Simulation summary

Formula & Symmetry & Functional & n (λ = 589 nm, E at 27° to c) & 589 nm refractive index along an indicatrix axis inclined at 5° to b & Refractive index n at 11° from [100] (λ = 589 nm) \\
\hline
Na$_3$NiGa$_2$O$_6$ & #12 & r²SCAN+U shifted to the HSE06 gap & 1.88 & 2.03 & 2.29 \\